* Ag2WSe4 (I-42m): HSE06 hybrid DFT calculated band-gap energy 1.69 eV
* Ag2CuBr2Cl (Cmc21): HSE06 hybrid DFT calculated band-gap energy 1.80 eV
* K3ScU2S6 (potassium scandium uranium sulfide) (C2/m): HSE06 hybrid DFT calculated band-gap energy 0.40 eV
* C11H12N4 (C2/c): HSE06 hybrid DFT calculated band-gap energy 4.64 eV
* La2RhIrGe2 (lanthanum rhodium iridium germanide) (Pmc21): HSE06 hybrid DFT calculated band-gap energy 0.00 eV
* C13H11CdNO7 (P-1): r2SCAN+rVV10 calculated band-gap energy 3.18 eV
* As1 Rb1 S3 (P21): r2SCAN+rVV10 calculated band-gap energy 2.11 eV
* Yb3AgO6 (ytterbium silver oxide) (P-1): HSE06 hybrid DFT calculated band-gap energy 2.18 eV
* Y2Fe2Ga2C (yttrium iron gallium carbide) (C2/m): r2SCAN meta-GGA calculated band-gap energy 0.00 eV
* Nb6PdPt (I4/mmm): r2SCAN meta-GGA calculated band-gap energy 0.00 eV
* As1 Ru1 Sb1 (Pmn21): HSE06 hybrid DFT calculated band-gap energy 0.77 eV
* LiRa2ReO6 (lithium radium rhenium oxide) (Fm-3m): HSE06 hybrid DFT calculated band-gap energy 3.32 eV
* Rh2Pd intermetallic (P-3m1): HSE06 hybrid DFT calculated band-gap energy 0.00 eV
* Cs2Na2ZrTe4 (cesium sodium zirconium telluride) (C222): HSE06 hybrid DFT calculated band-gap energy 2.51 eV
* CH3N5 (P212121): HSE06 hybrid DFT calculated band-gap energy 4.94 eV
* VCoSi (vanadium cobalt silicide) (F-43m): HSE06 hybrid DFT calculated band-gap energy 1.52 eV
* Br2 Cr2 S1 Se1 (Pmm2): HSE06 hybrid DFT calculated band-gap energy 1.36 eV
* AgCu2SbS4 (I-42m): HSE06 hybrid DFT calculated band-gap energy 0.71 eV
* TiZnIn2 (P4/mmm): r2SCAN meta-GGA calculated band-gap energy 0.00 eV
* Cu1 K1 S1 Se2 Th1 (Cmcm): r2SCAN+rVV10 calculated band-gap energy 1.93 eV
* HoCuS2 (holmium copper sulfide) (Pnma): HSE06 hybrid DFT (remark: 4f levels left out) calculated band-gap energy 2.62 eV
* Hg2TlBr (mercury thallium bromide) (Cmcm): HSE06 hybrid DFT calculated band-gap energy 0.00 eV
* Na2Sc2MoO6 (C2/m): r2SCAN+U calculated band-gap energy 1.44 eV
* MnSn2S4 (manganese tin sulfide) (Imma): r2SCAN meta-GGA calculated band-gap energy 0.00 eV